CoPd (Cmcm) | r²SCAN | formation energy of the most stable exchange antisite pair: 0.16 eV
FePd7 (Fm-3m), elements: metals | r²SCAN | formation energy of the most stable exchange antisite pair: -0.56 eV
Al2MoO6 (P4_2/mnm) | r²SCAN | formation energy of the most stable exchange antisite pair: 1.24 eV
Ag4CdSi2S7 (Cc) | r²SCAN | formation energy of the most stable exchange antisite pair: 0.01 eV
Ba2AgAl7 (P-4m2) | r²SCAN | formation energy of the most stable exchange antisite pair: -0.16 eV
YMgFe4 (F-43m) | r²SCAN | formation energy of the most stable exchange antisite pair: 0.35 eV
BiScS3 (Pnma), elements: metals | r2SCAN+rVV10 | formation energy of the most stable exchange antisite pair: 1.10 eV
SrAgP (P6_3/mmc), elements: metals | r²SCAN | formation energy of the most stable exchange antisite pair: 3.80 eV
ScMnPt2 (P4/mmm) | r²SCAN | formation energy of the most stable exchange antisite pair: 0.73 eV
YRuGa3 (Pm-3m) | r²SCAN | formation energy of the most stable exchange antisite pair: 1.91 eV
tetragonal AgInSe2, elements: metals | r2SCAN+rVV10 | formation energy of the most stable exchange antisite pair: 1.05 eV
NbGe2 (P6222) | r²SCAN | formation energy of the most stable exchange antisite pair: 4.05 eV
ordered BeGeAs1.5P0.5 (C2) | r2SCAN+rVV10 | formation energy of the most stable exchange antisite pair: 0.87 eV
In2GeSe (I-42d) | r²SCAN | formation energy of the most stable exchange antisite pair: 1.46 eV
HfGe (Pnma) | r²SCAN | formation energy of the most stable exchange antisite pair: 4.57 eV
Mn4FeCo3 (Immm) | r²SCAN | formation energy of the most stable exchange antisite pair: 0.13 eV